With r2SCAN, we obtain for a Nb atom occupying a La lattice site (Nb<sub>La</sub>) in T′-lanthanum cuprate (1 in 10) a near-Fermi-level density of states (DOS, window half-width ≈ 0.4 eV) of 0.092 states/eV per atom.
Calculations on LaGa2Al2 in I4/mmm with r2SCAN yield a near-Fermi-level density of states (DOS, window half-width ≈ 0.4 eV) of 0.415 states/eV per atom.
Calculations on Cr substituting for Mn in MnNi3S4 in P-43m (1 in 4) with LDA yield a near-Fermi-level density of states (DOS, window half-width ≈ 0.4 eV) of 0.669 states/eV per atom.
With HSE06, we obtain for a Pt atom occupying a Fe lattice site (Pt<sub>Fe</sub>) in full-Heusler Co<sub>2</sub>FeSi (12.5% Pt) a near-Fermi-level density of states (DOS, window half-width ≈ 0.4 eV) of 0.117 states/eV per atom, a spin polarization near the Fermi level of 92.07 %, a net μ<sub>spin</sub> per cell of 46 μB and a largest on-site spin moment of 3.341 μB.
Calculations on a Ni atom occupying a Pt lattice site (Ni<sub>Pt</sub>) in Ir<sub>3</sub>Pt in P4/mmm (1 in 8) with PBEsol yield a near-Fermi-level density of states (DOS, window half-width ≈ 0.4 eV) of 1.065 states/eV per atom.
Calculations on a neutral vacant Mg site (Va<sub>Mg</sub>) in BaCa<sub>6</sub>Mg<sub>2</sub> in P4/mmm (36-atom cell) with optPBE-vdW yield a near-Fermi-level density of states (DOS, window half-width ≈ 0.4 eV) of 1.272 states/eV per atom.
With SCAN+rVV10, we obtain for a vanadium atom occupying a Ta lattice site (site 2 of 2) in 6R-tantalum disulfide (1 in 8) a near-Fermi-level density of states (DOS, window half-width ≈ 0.4 eV) of 0.361 states/eV per atom, a spin polarization near the Fermi level of -3.43 %, a net μ<sub>spin</sub> per cell of 2.388 μB and a largest on-site spin moment of 1.636 μB.
With r2SCAN, we obtain for chromium tetraboride in Immm a near-Fermi-level density of states (DOS, window half-width ≈ 0.4 eV) of 0.125 states/eV per atom.
With OFR2, we obtain for ZrV<sub>3</sub>C<sub>4</sub> in R-3m a near-Fermi-level density of states (DOS, window half-width ≈ 0.4 eV) of 0.487 states/eV per atom.
Calculations on PtSbS in P2<sub>1</sub>3 with r2SCAN yield a near-Fermi-level density of states (DOS, window half-width ≈ 0.4 eV) of 0.405 states/eV per atom.
With PBEsol, we obtain for Mn<sub>3</sub>Si<sub>2</sub> in R-3m a near-Fermi-level density of states (DOS, window half-width ≈ 0.4 eV) of 0.965 states/eV per atom, a spin polarization near the Fermi level of 36.11 % and a largest on-site spin moment of 0.967 μB.
Calculations on IrRhZnAl in P-43m with LDA yield a near-Fermi-level density of states (DOS, window half-width ≈ 0.4 eV) of 0.323 states/eV per atom.